compound; symmetry; system; method; remark; result
Ru(0001)-(2×2) with 0.25 ML of O in hcp sites; -; Xe atom (bonded to Ru of the surface) of reacted XeF2 (split into Xe (on Ru) and 2 × F (on Ru)), 0.99 nm⁻² coverage; r²SCAN ΔSCF on r²SCAN+rVV10 geometries; "not checked against measurements; other products may be lower"; "ΔEB(Xe 3d5/2) relative to Xe bound to 2 F in XeF2(g), with the adsorbate-free work function φ added to the Fermi-referenced EB -4.45 eV; initial-state (IS) shift of the Xe 3d5/2 core-electron binding energy from that of Xe attached to 2 F in gaseous XeF2, corrected by adding the adsorbate-free surface's work function -2.02 eV; core-hole screening part of ΔEB(Xe 3d5/2) relative to Xe coordinated by 2 F in XeF2(g), with the adsorbate-free work function Φ added -2.43 eV"
the aqueous cleavage of the Ge-Ge bond of GeH2(GeH3)-GeH3 (a cluster model of germanium) by OH⁻ with N(CH3)4⁺; -; 3 further explicit waters, etchant at 1 mol/L, its parts already together, direct path with no adduct; r²SCAN-D4/SMD//B3LYP-D4; "this method missed its lab check; the change with temperature is unreliable; ωB97M-V's barriers for Ge and SiGe are far above those from measured etch rates"; base-10 logarithm of the per-bond Eyring rate in s⁻¹ at 80 °C and a pre-associated etchant concentration of 1 mol L⁻¹ -2.6
clean (0001) face of Al2O3 in the alpha phase; -; "F atom (in F5Mo; bonded to Mo; one of 2 alike) of the adsorbed product of the step MoF6 → MoF5* + F*, 0.73 nm⁻² coverage"; HSE06 ΔSCF on r²SCAN+rVV10 geometries; "its lab check passed, but had no case like this; the product may have lower forms; less sure, as electrons probably drifted into a level that the hole pulls down"; F 1s core-electron binding energy (CEBE) from the adsorbate-free substrate's vacuum level on a scale anchored to one measured line 689.77 eV
a-Si3N4 slab terminated by NH2 (4.3 nm⁻²) and NH (4.3 nm⁻²); -; reaction CF3C2H4SH → C3H4F3S* + H* (by S-H scission, opening one of the surface's Si-N bonds), cell footprint 1.16 nm²; r²SCAN+rVV10; "not checked against measurements; its edge-sharing tetrahedra may be unusually reactive; one patch of a glass that a learned potential made; the slab has a lower form"; E(adsorbed products) − E(separated reactants) -0.59 eV
vacant O site at the 180° domain wall lying in the (100) plane of the polar o-phase (Pca2₁) of Hf0.5Zr0.5O2; -; with the tetragonal pattern reversed and the polar layers in register, cations ordered in planes that alternate along c, charge +2, defect at (0.25, 0.25, 0.25) of the non-polar parent's cell, 4-fold O site, one defect per 51 Å² of wall, wall moving with oxygen crossing the cation plane; r²SCAN on r²SCAN+rVV10 geometries; not checked against measurements; barrier to domain-wall motion in the defect-free reference, same wall area 0.105 eV
NiRhP; P4/nmm; r2SCAN structure; r²SCAN + Boltzmann transport with a constant relaxation time; "this method missed its lab check on Hall coefficients for a constant mean free path; a component's sign depends on the scattering that is assumed"; "normal Hall coefficient at 295 K (low field along a, negative for n-type conduction) -2.23 ×10⁻¹⁰ m³/C; RH (ordinary, B → 0, B ∥ c, T = 295 K, negative if electron-like) 4.46 ×10⁻¹⁰ m³/C; 295 K ordinary Hall coeff. (low field, avg. over directions, − for electrons, + for holes) 0.001 ×10⁻¹⁰ m³/C"
gas-phase dissociative ionization e⁻ + AlHMe → AlH⁺ + CH3 + 2 e⁻; -; -; PBE0-D3(BJ)//ωB97X-D3(BJ); not checked against measurements; thermodynamic threshold energy at 0 K 10.19 eV
amorphous mixed oxide of indium, gallium and zinc in the atomic proportions 2:1:3; -; "O atom (bonded to 3 In and 1 Zn; 2.73 Å from the defect) at an O vacancy holding one H (charge -1; as H on metal; the missing O was bonded to 2 In and 1 Zn; nearest metals Zn at 1.8 Å, In at 2.1 Å, In at 2.3 Å, In at 3.3 Å and In at 3.4 Å)"; HSE06 on r²SCAN geometries; "such values missed their lab check; a learned potential made the glass; metals trap two of the electrons, and in HSE06 such forms are almost never as stable as charge +1; includes a lasting rearrangement of the glass"; ¹⁷O QCC (C_Q) 1.96 MHz
gas-phase bond cleavage in WOBr⁻ yielding WO + Br⁻; -; -; ωB97M-V//ωB97X-D3(BJ); "not checked against measurements; a ground state's spin is unsure"; reaction energy for dissociation at 0 K 2.46 eV
amorphous mixed oxide of indium, gallium and zinc in the atomic proportions 2:3:1; -; "O atom (bonded to 3 Ga; 2.87 Å from the defect) at an O vacancy (charge +2; the missing O was bonded to 1 In, 2 Ga and 1 Zn; nearest metals Ga at 1.9 Å, Ga at 2.2 Å, Zn at 2.3 Å, In at 2.7 Å and Ga at 3.0 Å)"; DFT-r2SCAN; "such values missed their lab check; a learned potential made the glass"; "¹⁷O QCC (C_Q) 5.63 MHz; quadrupolar asymmetry parameter ηQ 0.28"
O at the coincidence interface of Cu(111) with two sheets of graphene; -; one solute atom per 0.66 nm², matched at 12:13 surface cells, rotated by 16.1°, graphene strained by -1.5% and -1.5%; r²SCAN+rVV10; "not checked against measurements; an idealized interface, with no sites tried inside the graphene"; free-surface segregation energy from an interstitial site in bulk Cu (negative if bound) (solute on the graphene fracture surface) 1.15 eV
S in the Σ = 5 (210) symmetric tilt boundary of fcc Ir, tilt axis [001]; -; Ir-site substitution, solute areal density 6.05 nm⁻²; LAK + Landauer transport; "the same calculation in r2SCAN missed its lab check on pure metals' clean boundaries; may not be converged"; "solute-induced increase in specific grain boundary resistance 0.48 fΩ m²; AR 0.964 fΩ m²; electron reflection coefficient R (mean) 66.1 %; G/A (Landauer) 0.6853 ×10¹⁵ S/m²"
perovskite compound GdScO3; -; biaxially strained (001) film, ε = +2%, space group P21/m, pseudo-cubic frame with a ≤ b; PBEsol on r²SCAN+rVV10 geometries; not checked against measurements; "site-averaged aa component of the O Born effective charge tensor -2.69 e; bb component of the Born effective charge tensor averaged over O sites -2.47 e; mean oxygen Born dynamical charge along c -2.74 e"
amorphous mixed oxide of indium, gallium and zinc in the atomic proportions 3:1:2; -; "O atom (neighbours Ga at 1.88 Å (which has 4 O), Ga at 1.89 Å (4 O), Ga at 1.90 Å (3 O); 3.1 Å from the defect) at an O vacancy (charge +1; the missing O was bonded to 2 In, 1 Ga and 1 Zn; nearest metals Ga at 1.8 Å, In at 2.2 Å, In at 2.6 Å, Zn at 2.7 Å and Ga at 3.7 Å)"; LAK on r²SCAN geometries; "not checked against measurements; a learned potential made the glass; it may ionize in a larger cell; this form is never the stable one in HSE06"; "one-third of the trace of the ¹⁷O hyperfine tensor -68.3 MHz; ¹⁷O hyperfine principal value (smallest in magnitude) -58.7 MHz; principal value of A(¹⁷O) with the second-largest magnitude -58.9 MHz; largest-magnitude principal value of the ¹⁷O hyperfine tensor -87.5 MHz"
the gas-phase dissociation Mo(EtCp)⁻ → Mo + EtCp⁻; -; -; ωB97M-V//ωB97X-D3(BJ); not checked against measurements; reaction energy for dissociation at 0 K 1.55 eV
amorphous mixed oxide of indium, gallium and zinc in the atomic proportions 2:1:2; -; "O atom (bonded to 1 In, 1 Ga and 1 Zn; 3.58 Å from the defect) at an O vacancy (charge +2; the missing O was bonded to 3 In; nearest metals In at 2.5 Å, In at 2.5 Å, In at 2.5 Å, In at 3.3 Å and Zn at 3.4 Å)"; LAK on r²SCAN geometries; "such values missed their lab check; a learned potential made the glass; includes a lasting rearrangement of the glass"; ¹⁷O QCC (C_Q) -2.56 MHz